Task: estimate the r2SCAN on HSE06 geometries result for Lu replacing Hf adjacent to a Cu interstitial defect in baddeleyite-type HfO$_{2}$ (charge -1, spin 1/2, about C1 symmetry, nucleus: Hf with 7 O at 2.03 to 2.28 Å, 4.31 Å from the atom with the most spin) (remark: this charge is never the stable one).
Answer: net spin on the atom (in its Voronoi cell) 0.021 electrons

Task: estimate the PBEsol on HSE06 geometries result for Fe on Si's site in 3C-SiC (F-43m) (3C polytype, charge -1, spin 5/2, about Td symmetry, nucleus: Fe with 4 C at 2.00 to 2.01 Å, part of the defect and with the most spin).
Answer: net spin on the atom (in its Voronoi cell) 3.403 electrons